Calculated properties

At the DFT-r2SCAN level, Al2 Y1 Zn9 (space group I41/amd) shows a V/N of 15.7 Å³ per atom.

At the r²SCAN+rVV10 level, Bi2 Br7 Cs1 (space group P-1) shows a calculated min. direct gap (incl. SOC) of 2.43 eV.

At the r²SCAN+rVV10 level, Cs1 I3 Sr1 (space group Cmcm) shows an E_hull of 0.0 meV per atom, a cohesion energy of 3.33 eV/atom, a volumetric mass density of 4.30 g/cm³ and a ΔE_f with SOC of -1.893 eV/atom. Experiment gives Cs1 I3 Sr1 (Cmcm) a density of 4.25 g/cm³ (single crystal, Eu-doped).

According to DFT-r2SCAN, Mn3 Si2 Y1 (space group C2/m) (remark: metallic, and in good metals electrons carry most of the heat) has a B/G of 1.40, a longitudinal wave speed c_L of 5.42 km/s, a shear-wave speed c_s of 3.27 km/s, an average elastic wave velocity v_m of 3.62 km/s, a Debye temperature T_D of 425 K and a minimum lattice thermal conductivity of 1.0 W m⁻¹ K⁻¹.

At the r²SCAN+rVV10 level, C21H14N2O (space group P21) shows an electric field gradient V_zz at O of -13.2 ×10²¹ V/m², an asymmetry parameter η of the O EFG tensor of 0.73, a size of the O NMR quadrupolar coupling C_Q of 8.17 MHz and a max. NQR freq. (O) of 2.26 MHz.

At the DFT-r2SCAN level, Cs1 F6 Pd1 Rh1 (space group Imma) shows a mean atoms-in-molecules (AIM) charge on Cs of 0.95 e, a mean atoms-in-molecules (AIM) charge on Pd of 1.33 e, a mean atoms-in-molecules (AIM) charge on Rh of 1.68 e and a mean atoms-in-molecules (AIM) charge on F of -0.66 e.

According to DFT-r2SCAN, Mg6 Ni16 Si7 (space group Fm-3m) has an imaginary part of the interband dielectric function at 0.5 eV of 90, an imaginary part of the interband dielectric function at 0.75 eV of 70, an imaginary part of the interband dielectric function at 1 eV of 50, an imaginary part of the interband dielectric function at 1.25 eV of 31, an imaginary part of the interband dielectric function at 1.5 eV of 28 and an imaginary part of the interband dielectric function at 2 eV of 16.

At the r²SCAN+rVV10 level, BaAuN (space group C2/m) shows a Ba 5p PDOS per atom integrated over occupied states of 6.0, a band center ε_5p − E_F of occupied Ba states of -13.90 eV, an Au 5d PDOS per atom integrated over occupied states of 9.8, a band center ε_5d − E_F of occupied Au states of -4.42 eV, a N 2p PDOS per atom integrated over occupied states of 3.6 and a band center ε_2p − E_F of occupied N states of -5.75 eV.